Within GGA-PBE, RuCoNiPdSi₈ [R3m] (remark: doubtful: the cell and its end members may not have kept one structure) is found to have an E_mix (ref. RuCoNi₂Si₈ and RuCoPd₂Si₈, both R-3m) of 3.040 meV atom⁻¹.
Experiment gives bulk InSb (zincblende, F-43m) a band gap of 0.18 eV (298 K). Within r²SCAN, the (10-10) wurtzite InSb surface (4.0 Å film) is found to have a calculated direct band gap of 1.692 eV.
Within r²SCAN, the (10-11) beta-quartz BeF₂ surface (13.3 Å film) is found to have an ionization energy of 9.34 eV.
Within LDA (VWN), a (100) film of InBi (about 10 Å thick, with P for the outermost Bi) (remark: doubtful) is found to have an electronic density of states near the Fermi level (within about 0.2 eV) of 0.294 states/eV per atom.
the (100) NbVO₅ surface [Pmn2₁] (3.7 Å film) was studied in SevenNet-l3i5 (machine-learned potential), where its γ_surf equals 0.45 J m-2.
Within rigid-ion Morse (force field), BaSrTi₂O₆ [Fm-3m] is found to have a VRH shear modulus G of 91.66 GPa, a modulus of elasticity (Hill average) of 232.1 GPa, a polycrystalline Poisson's ratio ν (Hill average) of 0.266, a polycrystalline P-wave velocity of 7.197 km s⁻¹, an isotropic aggregate VS of 4.063 km s⁻¹ and a θD from elastic constants of 580.4 K.
Within GGA-PBEsol, Ga₂AsBr [Pmn2₁] (remark: doubtful) is found to have a static k value of 17.3.
Bismuth incorporated on the silicon sublattice (Bi_Si) (site 2 of 4) in ordered Ge₀.₂Si₀.₈C [P3m1] (1 in 16) was studied in optB86b-vdW (remark: doubtful: it includes the strain energy of another functional's geometry), where its energy of substitution equals 6.05 eV.
Within GGA-PBE, the (11-20) ferroelectric LiTaO₃ surface [R3c] (10.3 Å film) is found to have an ionization energy of 6.89 eV.
Within MACE-MPA-0 (machine-learned potential), a neutral carbon vacancy defect (Vac_C) in Ti₂InC [P6₃/mmc] (32-atom cell, from the pure elements) is found to have an E_f of 3.21 eV.
the (010) marcasite-type OsP₂ surface (8.8 Å film) was studied in LDA, where its ionization energy equals 5.39 eV.
Within PET-MAD-S 1.6 (machine-learned potential), CuGaAsBr [R3m] is found to have a volume per atom of 23.3 A^3/atom.
ZnPb [Pm-3m] was studied in r²SCAN (remark: doubtful), where its electronic density of states near the Fermi level (within about 0.4 eV) equals 0.433 states/eV per atom.
As measured, LiCl (NaCl structure, Fm-3m) has a band gap of 9.5 eV (approximate value). Within LDA, LiCl [I4/mmm] is found to have a calculated bandgap of 5.93 eV.
Within GGA-PBE, SrAg2 [Imma] (remark: doubtful: it includes the strain energy of another functional's geometry) is found to have a formation energy from the elements of -0.31 eV atom⁻¹.
Within RPBE, the (100) TaMo surface [Cmmm] (11.3 Å film) is found to have a density of states at the Fermi energy of 1.127 states/eV per atom.